Simulation summary

formula; space group; case; method; remark; surface energy [J/m²]
rubidium hexafluoroplatinate(IV); P-3m1; (0001)-oriented surface; DFT (r2SCAN); -; 0.15
barium palladium antimonide BaPd3Sb4; Cmcm; (131)-oriented surface; DFT (r2SCAN); -; 0.48
niobium germanide Nb19Ge5; P-3; (11-22)-oriented surface; DFT (r2SCAN); -; 2.29
sodium cobalt platinum oxide NaCoPtO4; Imma; (121)-oriented surface, treated as non-magnetic; DFT (r2SCAN); may be polar; 1.44
scandium(III) bromide; R-3c; (0001)-oriented surface; r2SCAN+rVV10; -; 0.28
titanium tin oxide Ti2SnO6; Pbcn; (100)-oriented surface; DFT (r2SCAN); -; 1.32
β-chromium orthophosphate; -; (011)-oriented surface; r2SCAN+U; -; 1.25
niobium vanadium oxide Nb5V4O12; Pmn2_1; (001)-oriented surface; r2SCAN+U; may be polar; 1.96